{"compound": "Mg1 O2 Zn1", "space_group": "Pmn2₁", "system": "(100) face, 5.0 Å film", "method": "PBE+D3(BJ)", "valence band maximum below the vacuum level [eV]": 5.52}